DFT results

the reaction Rh(C2H4)2(acac)* → Rh(C2H4)2* + acac* on Rh(211) precovered with 1.7 acac per nm², 1.78 nm² cell, acac: acetylacetonate | rev-vdW-DF2 (remark: a lower path may have been missed; DFT didn't follow the whole path) | Rh–O distance in the transition state, breaking bond 2.81 Å | abs(ν_imag) at the TS, rigid slab 59 1/cm | net adsorbate charge at the transition state from Bader analysis -0.49 e | ZPE difference between transition state and initial state -0.18 eV